compound  symmetry  theory  result
LiTiNbN₃  No. 44  r²SCAN  computed band gap 0.00 eV
YbHCl  No. 129  r²SCAN  volume 16.2 Å³ per atom